Calculated properties

Within r2SCAN meta-GGA, an IrLi$_{2}$As(210) slab [No. 216] is found to have a surface energy of 0.7 J/m2.
Within r2SCAN+rVV10, the (001) surface of KLi2Al3AsP3 [Imm2] (remark: may be polar) is found to have a surface energy of 0.9 J/m2.